Computed values

With DFT-r2SCAN, we obtain for orthorhombic Sn5Pt3Nd2(1 0 0) surface in Cmc2_1 a surface formation energy of 0.9 J/m^2.
With r2SCAN+rVV10, we obtain for chalcopyrite SnZnSb2(1 1 0) surface a surface formation energy of 0.7 J/m^2.
With r2SCAN+U, we obtain for orthorhombic Ti2AlO5 in Cmcm (remark: the magnetic order is undecided) a largest atom-resolved magnetic moment of 0.34 μ_B, a spontaneous magnetization of 0.13 T and a magnetic energy difference ΔE = E_other − E_FM (lowest-energy other order) of 1 meV per magnetic atom.
With DFT-r2SCAN, we obtain for monoclinic Sc6GeS3 in C2/m a volume per atom of 21 Å^3/atom.